Simulation summary

With rev-vdW-DF2, we obtain for an ordered monolayer of the phosphonic acid C12H27O3P (R-PO(OH)2 → RPO3H* + ½ H2, R = dodecyl) on bare Mo(110) (4.77 molecules per nm², 1 per cell) (remark: this kind of calculation missed its lab check) a film thickness from the topmost atom of the uncoated substrate to the topmost atom of the monolayer, ignoring hydrogen of 16.0 angstrom.

With scalar-relativistic ωB97M-V, we obtain for an isolated pair of neutral Y and La atoms (lowest electronic state found, relative to the separate atoms) (remark: not checked against measurements) an interaction potential at an internuclear distance of 1.4 Å of 56.49 eV, an interaction potential at an internuclear distance of 1.5 Å of 37.94 eV, an interaction potential at an internuclear distance of 1.6 Å of 25.37 eV, an interaction potential at an internuclear distance of 1.8 Å of 10.72 eV, an interaction potential at an internuclear distance of 2 Å of 3.325 eV and an interaction potential at an internuclear distance of 2.2 Å of 0.112 eV.

With r²SCAN, we obtain for a freestanding (100) thin film (t = 1.15 nm) of zirconium nitride (Fm-3m) (5 atomic layers) a DOS at EF of 0.327 states/(eV atom).

With PBEsol ΔSCF on r2SCAN+rVV10 geometries, we obtain for a C atom (in a molecule with no bond to the surface; bonded to 3 H and Si; one of 3 alike) of intact adsorbed SiMe3(NMe2) on Si(100)-(2×1):H,OH with one of each on every dimer and all OH along the same edge of the row (coverage 0.85 per nm²) (remark: not checked against measurements) a C 1s core-level shift (CLS) from the C site with 3 H and one Si as nearest neighbors in an isolated DMATMS molecule of -0.60 eV.

Calculations on *CH2CHC → *CHCHC + *H over Ni(111) with r2SCAN+rVV10//rev-vdW-DF2 (remark: the same calculation in rev-vdW-DF2 missed its lab check) yield a transition-state energy relative to the adsorbed reactant of 0.42 eV.

Calculations on substitutional hafnium on the indium site in indium phosphide (charge +1) with PBEsol yield a separation between the hafnium atom and each of its 4 nearest phosphorus atoms of 2.51 angstrom and a k_stretch(Hf–P) for the 4 nearest P atoms of 8.1 eV/Å².

With r2SCAN+rVV10//rev-vdW-DF2, we obtain for the reaction cyclo[CH(Si)CHCHCHCH]* → (Cp)* + Si* on Si-terminated IrSi(011) (axes b < a < c) (remark: not checked against measurements) a surface reaction energy ΔE, each adsorbate in its own cell of -0.02 eV.

Calculations on an O atom (neighbours Ga at 1.84 Å (which has 4 O), Ga at 1.88 Å (5 O), In at 2.15 Å (6 O)) in amorphous In-Ga-Zn oxide (In:Ga:Zn = 1:3:2) (defect-free, quenched sample 3, 1 eV broadening, energy scale calibrated to ZnO's measured peak) with LAK with a full core hole on r2SCAN geometries (remark: not checked against measurements; a learned potential made the glass) yield a σ_peak (O K-edge absorption, 1st of 2 peaks) of 0.99 Mb and an oxygen K-edge photoabsorption cross section at peak 2 of 2 of 1.00 Mb.